First-principles data

amorphous Si38B37H25 at 2.259 g/cm³ by r2SCAN+rVV10 (remark: a learned potential made the glass) => minimum thermal conductivity κ_min at 300 K from the Cahill model 1.5 W m-1 K-1, Cahill–Pohl κ_min(T → ∞) 2.0 W m-1 K-1, longitudinal sound velocity 8.25 km s⁻¹, shear wave speed 4.60 km s⁻¹
amorphous Sb29Ge10Se61 by DFT-r2SCAN (remark: a learned potential made the glass) => low-frequency dielectric constant 20.712
amorphous Sb–Te (11 at.% Sb and 89 at.% Te) by r2SCAN+rVV10 (remark: a learned potential made the glass) => constant-volume specific heat (harmonic approximation, 500 K) 0.195 J/(g K), constant-volume specific heat (harmonic approximation, 600 K) 0.195 J/(g K)
amorphous Ge31S36Se33 by r2SCAN with HSE06's shift (remark: a learned potential made the glass) => refractive index at a wavelength of 1550 nm 2.208
W–Mg glass (71 at.% W and 29 at.% Mg) by DFT-r2SCAN (remark: a learned potential made the glass; the alloy has partly unmixed; some cells are partly ordered; this method failed its lab check) => total thermal conductivity at 600 K 9.41 W m-1 K-1
amorphous SiMgON (32.3 at.% Si, 8.6 at.% Mg, 31.4 at.% O and 27.8 at.% N) by r2SCAN+rVV10 (remark: a learned potential made the glass) => ρ 2.779 g/cm³, E 144.695 GPa, average number of nearest neighbors per cation 4.150, average nearest-neighbor bond length 1.783 angstrom, energy of formation -2.015 eV per atom
amorphous tantalum titanium oxide (Ti/(Ta+Ti) = 0.22) by DFT-r2SCAN (remark: a learned potential made the glass) => low-frequency dielectric constant 19.587
amorphous In15Sb5Se80 by r2SCAN with HSE06's shift (remark: a learned potential made the glass) => refractive index at a wavelength of 1550 nm 2.974